{"formula": "tetragonal La₃Ga", "sg": "P4/mmm", "xc": "PET-OMat-S (machine-learned potential)", "heat of formation [eV atom⁻¹]": -0.27}
{"formula": "L12 Pd₃Sn", "case": "-3% biaxial strain in the (111) plane", "xc": "LDA", "elastic strain energy [meV per atom]": 32.84, "average in-plane normal stress (+ tensile, − compressive) [GPa]": -12.29}
{"formula": "MoW5Ir4Ni2", "sg": "Cm", "case": "-2.4% biaxial strain in the (001) plane", "xc": "r2SCAN", "remark": "doubtful", "elastic strain energy [meV per atom]": 24.21}
{"formula": "tetragonal Rh₃Ir₅", "sg": "I-4m2", "xc": "PET-OMat-S (machine-learned potential)", "cell volume per atom [Å^3/atom]": 14.3}
{"formula": "tetragonal Ba₂CuFeO₃S", "sg": "P4/nmm", "case": "-1.2% biaxial strain in the (100) plane", "xc": "PBEsol", "cell volume per atom [Å^3/atom]": 15.7}
{"formula": "orthorhombic Li₂RuO₃", "sg": "Immm", "xc": "OFR2", "net magnetization [μB/atom]": 0.30}
{"formula": "ZrSnSe₄", "case": "2D sheet, +1% biaxial strain in its plane", "xc": "LDA", "theoretical band gap [eV]": 0.00}
{"formula": "orthorhombic ordered PbS₀.₂₅Se₀.₅Te₀.₂₅", "sg": "Cccm", "xc": "GFN1-xTB (tight binding)", "cell volume per atom [Å^3/atom]": 26.4}
{"formula": "triclinic C₁₅H₁₀Se₂", "sg": "P-1", "xc": "r²SCAN-L", "electron effective mass m* [m0]": 3.76}
{"formula": "tetragonal ordered LaYO₂I₁.₅Br₀.₅", "sg": "I4mm", "xc": "MACE-MPA-0+D3(BJ) (machine-learned potential)", "minimum optical phonon frequency ω_min at the Γ point (imaginary modes negative) [1/cm]": 49.24}
{"formula": "monoclinic C₆H₅N₃OTe", "sg": "P2₁", "case": "at 6 GPa", "xc": "revPBE0", "theoretical band gap [eV]": 2.93}
{"formula": "monoclinic ZrTa₃C₂", "sg": "C2/m", "xc": "PET-MAD-S 1.6 (machine-learned potential)", "Hill-averaged shear modulus GH [GPa]": 106.3, "E_Hill [GPa]": 272.3, "Hill-averaged Poisson ratio": 0.281, "aggregate compressional wave velocity VP [km s⁻¹]": 5.258, "transverse wave speed cT in a polycrystalline solid [km s⁻¹]": 2.903, "elastic Debye temperature θD [K]": 395.5}
{"formula": "orthorhombic ordered Cs₂AgAs₀.₅Sb₀.₅", "sg": "Amm2", "xc": "r2SCAN", "crystal density [g/cc]": 4.911, "mean NN distance [Å]": 3.176, "length of lattice vector a [Å]": 6.734, "cell length b [Å]": 11.46, "c [Å]": 8.270, "mean Ag-site bond distance (CN = 2) [Å]": 2.616}
{"formula": "monoclinic C₅H₅FBrN", "sg": "P2₁/m", "case": "at 3 GPa", "xc": "rVV10", "hole conductivity effective mass (directional harmonic mean) [m0]": 1.890}
{"formula": "trigonal CdHgZn₄Se₆", "sg": "P3m1", "xc": "HSE06", "theoretical minimum direct energy gap [eV]": 1.155, "hole conductivity effective mass (directional harmonic mean) [m0]": 0.379}
{"formula": "tetragonal FeCo₈", "sg": "I4/mmm", "xc": "PBEsol", "bulk modulus B0 [GPa]": 239}